PBEsol at r2SCAN's lattice gives the complex formed by Sn on a lattice site and the N interstitial in diamond cubic Si (Fd$\bar{3}$m, No. 227) (charge state 0, Cs symmetry) an average N–Si bond length (3 bonds of the defect N, 64-site supercell, single k-point) of 1.750 Å.